Computed values

optB88-vdW//r2SCAN+rVV10 predicts that the reaction HfCp(NMe2)3 → Hf(C5H5)(NMe2)2* + NMe2* (HfCp(NMe2)3 = (cyclopentadienyl)tris(dimethylamido)hafnium) at a full inhibitor layer of butyl(dimethylamino)dimethylsilane (bound by SiMe2(nBu)(NMe2) → SiC8H20N* + ½ H2; 1.9 per nm²) on clean Ru(0001) (slab cell with a surface area of 1.57 nm²) (remark: not checked against measurements; the inhibitors move aside, over an unknown barrier) has an energy of the transition state with respect to the separated reactants of 1.64 eV, a barrier height measured from the adsorbed state of 2.67 eV and a ΔE_TS = E_TS(with inhibitor) − E_TS(without inhibitor), best site on each surface of 3.35 eV.

optB88-vdW//r2SCAN+rVV10 gives the reaction HfCp(NMe2)3 → C11H22HfN3* + H* (by C-H scission; HfCp(NMe2)3 = (cyclopentadienyl)tris(dimethylamido)hafnium) at a full inhibitor layer of (dimethylamino)dimethyl(octyl)silane (bound by SiMe2(nOct)(NMe2) → SiC12H28N* + ½ H2; 1.3 per nm²) on clean Cu(111) (slab cell with a surface area of 1.48 nm²) (remark: not checked against measurements; the inhibitors move aside, over an unknown barrier) an energy of the transition state with respect to the separated reactants of 0.48 eV, a barrier height measured from the adsorbed state of 1.48 eV and a ΔE_TS = E_TS(with inhibitor) − E_TS(without inhibitor), best site on each surface of 1.01 eV.

r2SCAN+rVV10 predicts that the reaction [C6H6N]* + Si(OH)(OtBu)3 → OH* + [C6H6N]Si(OtBu)3* (Si(OH)(OtBu)3 = tris(tert-butoxy)(hydroxy)silane) at a full inhibitor layer of aniline (bound by aniline → C6H6N* + ½ H2; 2.7 per nm²) on bare W(110) (1.48 nm² cell) (remark: not checked against measurements; an unconfirmed saddle) has an energy of the transition state with respect to the separated reactants of 0.37 eV and a barrier height measured from the adsorbed state of 1.50 eV.

HSE06-D3(BJ)//r2SCAN+rVV10 predicts that the reaction HfCl4 → HfCl3* + Cl* at a full inhibitor layer of 1,2-ethanedithiol (bound by ethanedithiol + OH* → C2H5S2* + H2O; 3.3 per nm²) on amorphous HfO2 with 6.7×10¹⁴ OH/cm² (slab cell with a surface area of 1.19 nm²) (remark: not checked against measurements; one patch of a glass that a learned potential made) has an energy of the transition state with respect to the separated reactants of -0.32 eV, a barrier height measured from the adsorbed state of 0.95 eV, a ΔE_TS = E_TS(with inhibitor) − E_TS(without inhibitor), best site on each surface of 2.05 eV and a ΔE, separated reactants → adsorbed products of -0.73 eV.